Computed values

Pt13Ag3 in P-6m2, neutral Ag vacancy (site 1 of 2), 48-atom cell, Pt-rich by PBEsol → formation energy E$_{f}$ 1.33 eV
barium sulfate in Pnma, neutral Ba vacancy, 48-atom cell, chemical potentials of the pure elements by PBEsol → formation energy E$_{f}$ 11.28 eV
Al$_{4}$GaP$_{4}$As in Cm, neutral Al antisite on the P site (site 2 of 4), 30-atom cell, chemical potentials of the pure elements by PBEsol → formation energy E$_{f}$ 4.40 eV
Y$_{3}$MgN in Pm$\bar{3}$m, neutral Mg antisite on the Y site, 40-atom cell, chemical potentials of the pure elements by LDA (remark: doubtful: it includes the strain energy of another functional's geometry) → formation energy E$_{f}$ 1.18 eV